Calculated properties

According to DFT-r2SCAN, LiTi2WN5 (Cmc21) (no spin) has a mass per unit volume of 6.19 g/cm3 and a cohesive energy of 5.92 eV/atom. At the r2SCAN+U level, NiCr3O6 (R-3) shows a mass per unit volume of 5.34 g/cm3 and an energy relative to competing phases of 30 meV per atom. According to r2SCAN+rVV10, Mg$_3$O$_5$Zr (C2/m) has a mass per unit volume of 4.61 g/cm3, an energy relative to competing phases of 42 meV per atom and a cohesive energy of 6.10 eV/atom. At the r2SCAN+rVV10 level, La$_2$O$_7$W (C2/c) shows a mass per unit volume of 6.76 g/cm3, an energy relative to competing phases of 67 meV per atom and a cohesive energy of 6.61 eV/atom. At the DFT-r2SCAN level, CFe$_2$GeTh (Cmcm) shows a mass per unit volume of 9.21 g/cm3, an energy relative to competing phases of -9 meV per atom, a cohesive energy of 5.73 eV/atom and a DOS at the Fermi level of 0.11 per eV per atom. At the DFT-r2SCAN level, FeSc2S4 (Fd-3m) shows a mass per unit volume of 3.14 g/cm3, an energy relative to competing phases of 30 meV per atom and a cohesive energy of 5.20 eV/atom. According to DFT-r2SCAN, Ga$_2$O$_5$Zn$_2$ (C2/m) has a mass per unit volume of 6.27 g/cm3, an energy relative to competing phases of 51 meV per atom and a cohesive energy of 4.41 eV/atom. According to DFT-r2SCAN, MgVN2 (P2/c) has a mass per unit volume of 4.56 g/cm3, an energy relative to competing phases of 28 meV per atom and a cohesive energy of 5.17 eV/atom.